compound & system & method & remark & EA [eV] \\
\hline
BiAsSeTe$_2$ & 2D sheet, fixed BiInSeTe$_2$ cell & r²SCAN & doubtful & 5.0 \\
PtSe$_2$ & 2D sheet, +1.5% equibiaxial in-plane strain & GGA-PBEsol & - & 4.4 \\
Mg$_2$SiSe$_6$S & 2D sheet, +0.75% equibiaxial in-plane strain & r²SCAN & doubtful: the cells may differ in a second way, such as a distortion that only some of them made, so their differences needn't come from the stated change & 5.2 \\
Ge2PBr & sheet, +2% biaxial strain in its plane & LDA & - & 4.8 \\
ZrS$_2$ & 2D sheet, +1% uniaxial strain along the shortest lattice vector & r²SCAN & - & 5.2 \\
SnGeSb$_4$Te$_8$ & 2D sheet & GGA-PBE & doubtful & 4.9 \\
WSTe & 2D sheet & revPBE & doubtful & 3.0 \\
SnSe$_2$ & 2D sheet & GGA-PBE & - & 5.4 \\
BiSbTe3 & sheet, +0.8% biaxial strain in its plane & r2SCAN+rVV10 & - & 4.3 \\
SnHfS$_2$Se$_2$ & 2D sheet & r²SCAN & doubtful & 6.2 \\
Ga$_4$Te$_2$SeS & 2D sheet, -2.4% equibiaxial in-plane strain & LDA & doubtful & 3.9 \\
WS$_2$ & 2D sheet & r²SCAN & - & 4.0 \\
MoS$_2$ & 2D sheet & WC & - & 4.2 \\
AuGaBr$_4$ & 2D sheet & GGA-PBEsol & - & 4.8 \\
CdNi$_2$Br$_6$ & 2D sheet, uniaxial strain ε$_{yy}$ = -1%, y in-plane and ⊥ shortest lattice vector & LDA & - & 5.4 \\
SnSSe & 2D sheet & WC & - & 5.3 \\